tetragonal (P42/nmc) ZrO2 with Sr on 6.25% of the cation sites and Ta on 12.5% of the cation sites, stress-free, one quasi-random Zr26Ta4Sr2O64 cell / DFT-LDA (remark: not checked against measurements) / pseudocubic short-axis length 5.051 Å / intermediate axis length of the pseudocubic unit cell 5.065 Å / longest pseudocubic lattice constant 5.123 Å
P42/nmc tetragonal Hf0.5Zr0.5O2, Tb on 6.25% of cation sites, compensating O vacancies on 1.56% of O sites, zero pressure, one Hf15Zr15Tb2O63 SQS / DFT-LDA (remark: not checked against measurements) / pseudocubic short-axis length 5.034 Å / intermediate axis length of the pseudocubic unit cell 5.049 Å / longest pseudocubic lattice constant 5.090 Å
P21/c Hf0.5Zr0.5O2 with Se substituting for 6.25% of the anions, zero pressure, one Hf16Zr16O60Se4 SQS / HSE06 hybrid DFT (remark: not checked against measurements) / pseudocubic short-axis length 5.241 Å / intermediate axis length of the pseudocubic unit cell 5.272 Å / longest pseudocubic lattice constant 5.276 Å
Mg,Ta co-doped antipolar orthorhombic Pbca Hf0.5Zr0.5O2 with 6.25% Mg and 12.5% Ta on the cation sites, zero pressure, one Hf13Zr13Ta4Mg2O64 SQS / DFT-LDA (remark: not checked against measurements) / pseudocubic short-axis length 4.943 Å / intermediate axis length of the pseudocubic unit cell 4.997 Å / longest pseudocubic lattice constant 5.170 Å
antipolar orthorhombic (Pbca) HfO2 with Sn on 6.25% of the cation sites, clamped to the polar phase's (111) plane at 0% biaxial strain, in its own lowest orientation, one quasi-random Hf30Sn2O64 cell / r2SCAN meta-GGA (remark: not checked against measurements) / pseudocubic short-axis length 5.014 Å / intermediate axis length of the pseudocubic unit cell 5.064 Å / longest pseudocubic lattice constant 5.237 Å
La,Mo co-doped antipolar orthorhombic Pbca Hf0.5Zr0.5O2 with 12.5% La and 6.25% Mo on the cation sites, zero pressure, one Hf13Zr13La4Mo2O64 SQS / DFT (PBEsol) (remark: not checked against measurements) / pseudocubic short-axis length 5.094 Å / intermediate axis length of the pseudocubic unit cell 5.132 Å / longest pseudocubic lattice constant 5.290 Å
monoclinic P21/c HfO2 co-doped with Mg (6.25%) and Mo (6.25%) on the cation sublattice, zero pressure, one Hf28Mg2Mo2O64 SQS / DFT (PBEsol) (remark: not checked against measurements) / pseudocubic short-axis length 5.080 Å / intermediate axis length of the pseudocubic unit cell 5.156 Å / longest pseudocubic lattice constant 5.256 Å
m-HfO2 (P21/c) with 3.12% N and 3.12% H on the anion sublattice, Hf32O60N2H2 supercell, zero stress / DFT-LDA (remark: not checked against measurements) / pseudocubic short-axis length 5.061 Å / intermediate axis length of the pseudocubic unit cell 5.129 Å / longest pseudocubic lattice constant 5.230 Å
P21/c monoclinic phase of ZrO2 with Al dopants at 12.5% of cation sites and charge-neutralizing O vacancies at 3.12% of sites, film constrained in plane to the (001) net of the polar phase, biaxially strained by 0%, own lowest-energy orientation, alloy modeled by one Zr28Al4O62 SQS / DFT (PBEsol) (remark: not checked against measurements) / pseudocubic short-axis length 5.019 Å / intermediate axis length of the pseudocubic unit cell 5.225 Å / longest pseudocubic lattice constant 5.248 Å
N-doped m-Hf0.5Zr0.5O2 (P21/c), 3.12% of anion sites substituted, with 1.56% compensating O vacancies, film constrained in plane to the (111) net of the polar phase, biaxially strained by +2%, own lowest-energy orientation, alloy modeled by one Hf16Zr16O61N2 SQS / DFT-LDA (remark: not checked against measurements) / pseudocubic short-axis length 4.915 Å / intermediate axis length of the pseudocubic unit cell 5.067 Å / longest pseudocubic lattice constant 5.282 Å
Nd-substituted polar orthorhombic ZrO2 with Nd on 6.25% of cation sites and 1.56% of the O sites vacant to compensate it, film constrained in plane to the (111) net of the polar phase, biaxially strained by 0%, own lowest-energy orientation, alloy modeled by one Zr30Nd2O63 SQS / r²SCAN+rVV10 (remark: not checked against measurements) / pseudocubic short-axis length 5.085 Å / intermediate axis length of the pseudocubic unit cell 5.127 Å / longest pseudocubic lattice constant 5.290 Å
antipolar orthorhombic (Pbca) Hf0.5Zr0.5O2 with Sc on 12.5% of the cation sites and compensating vacancies on 3.12% of the O sites, clamped to the polar phase's (001) plane at -2% biaxial strain, in its own lowest orientation, one quasi-random Hf14Zr14Sc4O62 cell / r²SCAN+rVV10 (remark: not checked against measurements) / pseudocubic short-axis length 4.943 Å / intermediate axis length of the pseudocubic unit cell 5.111 Å / longest pseudocubic lattice constant 5.229 Å
tetragonal (P42/nmc) Hf0.5Zr0.5O2 with La on 9.38% of the cation sites and P on 9.38% of the cation sites, stress-free, one quasi-random Hf13Zr13La3P3O64 cell / DFT (PBEsol) (remark: not checked against measurements; the tetragonal cell is distorted, and is tetragonal only on average) / pseudocubic short-axis length 5.130 Å / intermediate axis length of the pseudocubic unit cell 5.147 Å / longest pseudocubic lattice constant 5.194 Å
monoclinic (P21/c) HfO2 with Sc on 6.25% of the cation sites and V on 6.25% of the cation sites, stress-free, one quasi-random Hf28Sc2V2O64 cell / DFT-LDA (remark: not checked against measurements) / pseudocubic short-axis length 5.018 Å / intermediate axis length of the pseudocubic unit cell 5.117 Å / longest pseudocubic lattice constant 5.198 Å
Y,Cl-codoped monoclinic ZrO2 (P21/c) with Y on 3.12% of cation sites and Cl on 1.56% of anion sites, zero pressure, one Zr31YO63Cl SQS / DFT (PBEsol) (remark: not checked against measurements) / pseudocubic short-axis length 5.144 Å / intermediate axis length of the pseudocubic unit cell 5.249 Å / longest pseudocubic lattice constant 5.278 Å
P21/c monoclinic phase of HfO2 with Ho dopants at 6.25% of cation sites and charge-neutralizing O vacancies at 1.56% of sites, zero pressure, one Hf30Ho2O63 SQS / r²SCAN+rVV10 (remark: not checked against measurements) / pseudocubic short-axis length 5.128 Å / intermediate axis length of the pseudocubic unit cell 5.188 Å / longest pseudocubic lattice constant 5.292 Å